Simulation summary

ωB97M-V/C-PCM//B3LYP-D4 gives the aqueous oxidation of the Si-Si bond of Si(OH)-Si across the dimer of a nine-atom cage cut from Si(100) and capped with H (a cluster model of silicon) by H2O2 (1 M etchant, +3 explicit H2O, multi-step oxidation) (remark: this method missed its lab check; the change with temperature is unreliable) a base-10 logarithm of the per-bond Eyring rate in s⁻¹ at 80 °C and an etchant concentration of 1 mol L⁻¹ of -3.1.
r²SCAN+rVV10 predicts that one Kr atom on free-standing monolayer h-BN with a four-atom hole (one N and its three neighbours) whose 6 rim atoms are replaced by O (at the TS for diffusion through the layer) (remark: within the noise) has a wavenumber of the imaginary mode along the path with the sheet atoms held in place of 87 1/cm.